First-principles data

amorphous InGaZnO4 with a low mass density of 4.75 g cm⁻³, O atom (bonded to 2 Ga and 1 Zn; 2.78 Å from the defect) at an O vacancy holding one H (charge +1; as H on metal; the missing O was bonded to 1 In, 2 Ga and 1 Zn; nearest metals Ga at 1.9 Å, Ga at 2.2 Å, In at 2.3 Å, Zn at 2.5 Å and Ga at 3.0 Å) by DFT (r2SCAN) (remark: not checked against measurements; a learned potential made the glass; without the cell's charged background, about 0.2 eV higher per unit of positive charge; with the core hole its sign may differ) -> initial-state chemical shift of the O 1s binding energy from its mean in the defect-free film -0.22 eV, initial-state O 1s core-level binding energy shift relative to the same atom in the defect-free structure 0.10 eV